Calculated properties

r2SCAN gives monoclinic Al5Cu3Ir2 in C2/m an average DOS within approximately ±0.4 eV of the Fermi level of 0.290 states/eV per atom. BEEF-vdW predicts that a (11-20)-oriented surface of trigonal BiCoCuSn in P3m1 (4.1 Å thick film) has a workfunction of 4.4 eV. N12 predicts that a (001)-oriented surface of monoclinic MoN3Y in C2/c (5.8 Å thick film) has an electron affinity of 3.5 eV. HSE06+BSE predicts that monoclinic AsBaHfO8P in Cm has a lowest direct exciton binding energy of 1.602 eV, an optical gap (lowest bright exciton) of 4.925 eV and a BSE refractive index at 589 nm of 1.807. EV93 gives LiTiRhPb in F-43m an E_onset (α = 10 μm⁻¹) of 1.383 eV, a R(589 nm) of 59.46 %, an index of refraction at 589 nm of 4.144, an extinction coefficient at 589 nm of 3.799, an index of refraction at 193 nm of 1.337 and an extinction coefficient at 193 nm of 2.088. HSE06 gives a neutral Al-on-La antisite in LaIr2Al3 in Cmcm (24-atom cell) an average DOS within approximately ±0.4 eV of the Fermi level of 0.346 states/eV per atom. HSE06 gives a (101)-oriented surface of tetragonal silver aluminum selenide in P42/m (8.6 Å thick film) an electron affinity of 3.1 eV. r2SCAN predicts that Pb on the Ta site in L12 Co3Ta in Pm-3m (substitution level 1/8) has a cell length a of 3.616 Å, an average bond length at the dopant site (12 nearest neighbors) of 2.610 Å and a relative change in volume per atom of 1.337 %.